Calculated properties

[PBEsol (partly with r²SCAN force constants) + T-matrix and Boltzmann transport] rutile tin dioxide (P4₂/mnm, No. 136), As dopant on an O site, 1E20 defects/cm3 of charge +3, As shifted off its lattice site (interstitial-like, adjacent vacancy), phonon scattering by carriers not included (remark: the same calculation in r2SCAN missed its lab check on dopants that give free carriers): average defect scattering rate of 1.5 THz phonons from mass contrast alone = 0.27 ns⁻¹, average defect scattering rate of 2 THz phonons from mass contrast alone = 1.1 ns⁻¹, average defect scattering rate of 3 THz phonons from mass contrast alone = 21 ns⁻¹, average defect scattering rate of 4 THz phonons from mass contrast alone = 16 ns⁻¹, average defect scattering rate of 6 THz phonons from mass contrast alone = 14 ns⁻¹, average defect scattering rate of 8 THz phonons from mass contrast alone = 35 ns⁻¹
[r²SCAN+rVV10] a shorted capacitor of tetragonal (P4mm) PbTiO3 (001) on SrO-ended SrRuO3(001) and under Al(001), 17 cation planes thick, ending in TiO2, cubic perovskite SrRuO3 and fcc Al strained to fit the film, abrupt single-domain model, polarized away from the top interface, reached by spontaneous reversal from the opposite polarity, planes counted from the interface that the polarization points away from (remark: not checked against measurements; an electrode reconstructed): average atoms-in-molecules (AIM) charge per cation in cation layer 7 = 2.28 e, average atoms-in-molecules (AIM) charge per cation in cation layer 8 = 1.42 e, average atoms-in-molecules (AIM) charge per cation in cation layer 9 = 2.28 e, average atoms-in-molecules (AIM) charge per cation in cation layer 10 = 1.43 e, average atoms-in-molecules (AIM) charge per cation in cation layer 11 = 2.28 e, average atoms-in-molecules (AIM) charge per cation in cation layer 12 = 1.43 e
[HSE06 on r²SCAN+rVV10 geometries] wurtzite Al0.75Sc0.25N with Si on 4.17% of the cation sites and C on 4.17% of the anion sites, stress-free, one quasi-random Al34Sc12Si2C2N46 cell, uniform polarization reversal through the layered hexagonal structure (remark: not checked against measurements): energy barrier for polarization reversal = 146.7 meV per formula unit
[DFT-PBEsol] (001) facet of monoclinic ZrO₂ hydroxylated to 7.5 bridging OH sites per nm², band of the bend of OH bonded to two Zr (the 2nd highest in wavenumber of 3 such; 4 modes per cell) at the reacting site before the step O-H* + HfCl4 → O-HfCl3* + HCl, simulation cell of 1.1 nm² (remark: not checked against measurements): IR intensity per cell from the dynamic dipole normal to the surface = 75 km/mol
[ωB97M-V/SMD//B3LYP-D4 with no outer waters] aqueous [Pd(C2H7NO)2]²⁺, square planar, singlet, ligand bound by 2 alcohol OH and 2 amine N, protonated at coordinated alcohol O ×2; ligand, in any protonation state: ethanolamine: highest occupied molecular orbital (HOMO) energy = -10.340 eV, lowest unoccupied MO energy (orbital may be spatially diffuse) = -0.263 eV, implicit solvation energy = -824.6 kJ mol⁻¹, dipole moment about the center of mass = 4.57 D
[r²SCAN on r²SCAN+rVV10 geometries] Si(100)-(2×1), with one NH2 and one H on each dimer, and every NH2 on the same side of the row, surface N atom (bonded to 2 H and Si, and to Si of the adsorbate; 0.1 Å above the adsorbate-free surface's top heavy atom) beside intact adsorbed SiF4, coverage 0.85 per nm²: atoms-in-molecules (AIM) charge on N in the ground state = -1.66 e, final-state Bader charge of N, including the core-hole charge = -1.47 e
[DFT-r2SCAN] amorphous InGaZnO_x (In/Ga/Zn molar ratio 3/2/1), O atom (neighbours Ga at 1.91 Å (which has 5 O), In at 2.12 Å (6 O), In at 2.22 Å (6 O), In at 2.45 Å (6 O)), defect-free quenched configuration #7 (remark: not checked against measurements; a learned potential made the glass): O 1s binding energy shift without final-state effects, relative to the O average in the defect-free film = -0.12 eV
[LAK on r²SCAN geometries] non-crystalline Ga-Zn oxide of metal composition Ga:Zn = 5:1, O atom (bonded to 2 Ga; to 2 Ga and 1 Zn without the defect; 3.84 Å from the defect) at interstitial H (charge -1; as a hydroxyl; nearest metals Ga at 2.3 Å, Ga at 2.4 Å, Ga at 2.6 Å, Ga at 2.7 Å and Zn at 3.1 Å) (remark: such values missed their lab check; a learned potential made the glass; metals trap two of the electrons; the sign means little, as η is near 1): ¹⁷O quadrupole coupling C_Q (eQV_zz/h) = -4.31 MHz
[r²SCAN on HSE06 geometries] wurtzite AlN (P63mc), Be on Al's site next to Sc on Al's site, charge +1, spin 1, about C1 symmetry, nucleus: Sc with 4 N at 2.02 to 2.14 Å, part of the defect, 3.77 Å from the atom with the most spin (remark: not checked against measurements): nuclear quadrupole coupling constant of ⁴⁵Sc = -16.8 MHz
[harmonic transition-state theory on rev-vdW-DF2] 2,3-dimethylbutadiene (dmbd) ligand-loss step Ru(dmbd)(CO)₃* → Ru(CO)₃* + dmbd* on Ru(0001) precovered with 3.8 CO per nm², 1.59 nm² cell, dmbd: 2,3-dimethylbutadiene (remark: this method missed its lab check on clean surfaces' barriers; the barrier may be far too high, as the top wasn't joined to the reactant; no saddle, as the path falls straight to the products; may be too fast, as any rise to the separated fragments isn't counted): base-10 logarithm of the reaction probability per incident gas molecule at 300 °C, if not blocked by the layer = 0.0
[PBEsol on HSE06 geometries] zinc-blende indium phosphide (F4̄3m, No. 216), Fe dopant on an In site, charge -1, spin 2, about D2d symmetry, nucleus: P with 4 In at 2.56 to 2.57 Å, 6.42 Å from the atom with the most spin, mean of 8 alike (remark: a mean over unlike nuclei or directions; another electronic state than HSE06's): net unpaired spin inside the atomic Voronoi polyhedron = 0.011 electrons
[r²SCAN with HSE06 band edges] normal spinel magnesium aluminate, Mn dopant on a Mg site (remark: this method missed its lab check on levels): zero-phonon line energy E_ZPL for capture of an electron by the defect with charge +1 = 4.76 eV, relaxation energy for electron capture in charge state +1 = 1.45 eV, mean energy of the phonons coupled to electron capture by a center of charge +1 = 85 meV, lower bound on the Huang–Rhys factor S for electron capture in charge state +1 = 17.0, classical ΔEb for nonradiative electron capture at charge +1 = 1.89 eV, luminescence band width at 300 K for capture of an electron by the defect with charge +1 = 0.86 eV
[harmonic transition-state theory on RPBE//rev-vdW-DF2] loss of one O atom from adsorbed MoO₂I to the Mo(111) surface, leaving MoOI* and O* (remark: a pose with a barely broken bond is lower): log10 kf(200 °C) in s⁻¹ = 7.8, log10 kf(300 °C) in s⁻¹ = 8.7, log10 kf(400 °C) in s⁻¹ = 9.4
[PBEsol on HSE06 geometries] beta-gallium oxide (C2/m, No. 12), C dopant on an O site next to a Mg dopant on a Ga site, charge +2, spin 1/2, on the O site with 3 Ga at a mean 1.91 Å and the Ga site with 6 O at a mean 2.00 Å, about C1 symmetry, nucleus: Ga with 4 O at 1.79 to 1.94 Å, 2.67 Å from the atom with the most spin (remark: the isotropic part lacks core polarization): gallium-69 contact hyperfine constant = 82.1 MHz, ⁶⁹Ga anisotropic hyperfine parameter b (A∥ = a + 2b) = 5.42 MHz
[r²SCAN+rVV10] N2 adsorbed on bare Ta(110), coverage 0.81 per nm², intact: shortest interfacial N-Ta bond, adsorbate N to substrate Ta = 2.05 Å, largest N-N bond length change, adsorbed minus free molecule = 0.251 Å
[HSE06 on r²SCAN geometries] amorphous InGaZnO_x (In/Ga/Zn molar ratio 10/1/1), O atom (bonded to 3 In and 1 Zn; 2.88 Å from the defect) at an O vacancy holding one H (charge +1; as H on metal; the missing O was bonded to 3 In and 1 Zn; nearest metals In at 2.2 Å, In at 2.3 Å, Zn at 2.7 Å, In at 2.7 Å and Zn at 3.6 Å) (remark: such values missed their lab check; a learned potential made the glass): ¹⁷O quadrupole coupling C_Q (eQV_zz/h) = 3.20 MHz
[DFT-HSE06] 4H-SiC (P63mc), B on C's site next to Be on Si's site, 4H polytype, charge -2, spin 1/2, on the hexagonal site of Si and the quasi-cubic site of C, about Cs symmetry, nucleus: Si with 3 C at 1.89 to 1.91 Å and 1 B at 1.91 Å, 1.91 Å from the atom with the most spin (remark: the isotropic part lacks core polarization): isotropic HFCC of ²⁹Si = 22.8 MHz, axial component b of the ²⁹Si hyperfine tensor (A∥ = a + 2b) = 1.27 MHz
[r²SCAN+rVV10] As₂Se₃ in the amorphous state, one NO molecule, at the TS, bottleneck of one cell, d(center–nearest atom) = 1.96 Å in the unperturbed host, guest–host d_min = 2.66 Å for N···Se (remark: a learned potential made the glass; the search can miss sites where the gas takes an electron or reacts): rigid-host harmonic ω_max of the guest = 1780 cm⁻¹, 2nd highest harmonic vibrational wavenumber of the guest in the rigid glass = 310 cm⁻¹, 3rd highest harmonic vibrational wavenumber of the guest in the rigid glass = 180 cm⁻¹, 4th highest harmonic eigenfrequency of the guest with the glass immobilised = 140 cm⁻¹, 5th highest harmonic eigenfrequency of the guest with the glass immobilised = 120 cm⁻¹
[ωB97M-V/SMD//B3LYP-D4] the first intermediate in the aqueous cleavage of the Si-N bond of SiF3-N(CH3)2 (a cluster model of SiCN) by HF2⁻, 3 further explicit waters, etchant at 1 mol/L, associative path; at this point: adduct: Wiberg bond index of the Si–N bond to the leaving group = 0.72, IAO partial charge of the central Si = 1.98 e, leaving N atom charge (IAO) = -0.70 e
[harmonic transition-state theory on rev-vdW-DF2] the reaction TiO* → Ti* + O* on N/Ti-terminated TiN(100) (remark: this method missed its lab check on barriers): log10 kf(200 °C) in s⁻¹ = -12.5, log10 kf(300 °C) in s⁻¹ = -8.1, log10 kf(400 °C) in s⁻¹ = -5.0, log10 kb (s⁻¹ per site, unit coverages) at 300 °C = 11.0
[DFT-r2SCAN] Se segregant at the N-terminated Cu(111)/TiN(111) coincidence interface, one solute per 0.66 nm² of interface, lattice-matched at 4:3 surface cells with a 30° twist, mismatch strain of -2.4% and -2.4% taken up by TiN (remark: not checked against measurements; an idealized interface, with no sites tried inside the TiN): free-surface segregation energy of a solute from a substitutional site in bulk Cu to the TiN fracture surface (negative if bound) = -0.35 eV
[HSE06 ΔSCF on r²SCAN+rVV10 geometries] wurtzite ZnO(101̄0) bearing 11.9 F per nm² after fluorination, F atom (in F6W; bonded to W, and to 2 Zn of the surface) of reacted WF6 (split into F5W (on O and Zn) and F (on Zn)), 0.75 nm⁻² coverage (remark: not checked against measurements; the surface is metastable, as it has a lower form; other products may be lower): ΔBE(F 1s) vs. F bonded to W in WF₆(g) = -1.25 eV
[rev-vdW-DF2] SiH2I2 adsorbed on Si-terminated PtSi(011) (axes b < a < c) precovered with 4.4 PF3 per nm², A = 1.58 nm² (remark: this method missed its lab check on clean surfaces; the layer has a lower arrangement that the search missed; the search may have missed a lower arrangement of the layer; it binds differently on the clean surface): adsorption energy relative to that on the clean surface (positive = destabilized) = 0.07 eV
[DFT-PBEsol] Sr- and W-codoped o-HfO₂ (Pca2₁), Sr at 3.12% and W at 3.12% of the cation sublattice, fully relaxed, single Hf₃₀SrWO₆₄ SQS: mean static dielectric constant at fixed strain = 23.5, low-frequency dielectric constant along [100], the long axis, at constant strain = 21.0, static dielectric tensor component ε22 at constant strain = 26.0, εc at fixed strain (static, polar axis) = 23.7
[r²SCAN + a Boltzmann size-effect model] Ta₃B₄ (Immm, No. 71), (101) single crystal, transport along [010], fully diffuse surface scattering (p = 0) (remark: not checked against measurements; its bulk resistivity comes from a calculation that missed its lab check): line resistivity at 295 K (5 nm CD, aspect ratio 1) = 35.8 micro-ohm cm, line resistivity at 295 K (10 nm CD, aspect ratio 1) = 22.7 micro-ohm cm, line resistivity at 295 K (20 nm CD, aspect ratio 1) = 16.0 micro-ohm cm
[harmonic transition-state theory on r²SCAN+rVV10//rev-vdW-DF2] reaction Ti(CH3)2Cp2* → Ti(CH2)(CH3)Cp2* + H* on Si/Ti-terminated Ti5Si3(0001) (remark: the same calculation in rev-vdW-DF2 missed its lab check on barriers; run without spin, with rev-vdW-DF2's change with spin added; the program warned about an electronic state; only an estimate, as no saddle converged): log10 kf(200 °C) in s⁻¹ = 7.5, log10 kf(300 °C) in s⁻¹ = 8.5, log10 kf(400 °C) in s⁻¹ = 9.2, log10 of the reaction probability per incident gas molecule at 300 °C = 0.0
[PBEsol ΔSCF on HSE06 geometries] amorphous InGaZn₄O₇ with an amorphous Al₂O₃ overlayer, added N atom (bonded to 2 Al at 1.86 to 1.91 Å, 1 Ga at 1.95 Å and 1 Zn at 1.99 Å; 1.3 Å into the amorphous Al2O3 from the interface) at an O vacancy with 2 N in place of 2 O beside it (charge +2; 1.2 Å into the amorphous Al2O3 from the interface) in a stack (remark: atoms' shifts narrowly missed their lab check; one small model of the interface; includes a wider rearrangement of the stack): core-level N 1s binding energy (on a scale that puts the mean O 1s line of the amorphous Al2O3 at 531 eV, calibrated to one measured line of each element) = 397.36 eV
[r²SCAN-D4/SMD//B3LYP-D4] the aqueous cleavage of the Si-N bond of Si(NH2)F2-NHSiH3 (a cluster model of silicon nitride) by H2F3⁻, 3 further explicit waters, etchant at 1 mol/L, associative path (remark: this method missed its lab check): Int3 adduct free energy vs. free reactants (25 °C) = -41.6 kJ mol⁻¹, relative Gibbs energy of TS4 (3 H transfers, 25 °C, separated reactants taken as zero) = -35.2 kJ mol⁻¹, ΔG for forming the fourth intermediate, an adduct, from the isolated reactants at 25 °C = -80.6 kJ mol⁻¹, ΔG of TS5 (Si–N cleavage) vs. separated reactants at 25 °C = -57.8 kJ mol⁻¹, ΔGPC relative to isolated reactants (T = 25 °C) = -107.0 kJ mol⁻¹
[LAK on r²SCAN geometries] non-crystalline Ga-Zn oxide of metal composition Ga:Zn = 1:1, O atom (bonded to 3 Ga; 3.68 Å from the defect) at interstitial H (charge +1; as a hydroxyl; nearest metals Ga at 2.4 Å, Zn at 2.7 Å, Ga at 2.8 Å, Zn at 2.8 Å and Ga at 3.4 Å) (remark: such values missed their lab check; a learned potential made the glass): ¹⁷O quadrupole coupling C_Q (eQV_zz/h) = 5.00 MHz
[TASK] substitutional Ga on the As site near the interface of Al₂O₃ on cation-terminated In₀.₅Ga₀.₅As(001), depth 2.6 Å into In₀.₅Ga₀.₅As from interface 1 (top cation-terminated In₀.₅Ga₀.₅As(001)/Al₂O₃ interface), bonded to 2 Ga and 2 In (remark: one site in one model; includes a wider rearrangement of the stack; not converged with the cell's size; the same calculation in HSE06 missed its lab check): effective Hubbard correlation energy U of the defect at charge -1 = -0.28 eV
[DFT-r2SCAN] cobalt aluminide (CoAl) (Pm3̄m, No. 221), uniaxial strain εzz, z ⊥ (100), εxx = εyy = εxy = 0 (remark: run without spin, though a magnetic state lies lower at the highest stress; past the first instability in r2SCAN): minimum eigenvalue of the acoustic tensor at 30% tensile strain = 18.9 GPa, minimum eigenvalue of the acoustic tensor at 45% tensile strain = 13.8 GPa
[DFT-r2SCAN] Hf impurity in the Σ17 (410)/[001] symmetrical tilt grain boundary of fcc Cu, solute coverage of one atom per 0.79 nm² (remark: only its sign was checked against measurements): Rice-Wang change in cleavage work per impurity atom (negative when embrittling), impurity left in place on cleavage = 1.38 eV, W_sep(segregated) − W_sep(clean), as-cleaved solute position = 0.28 J/m²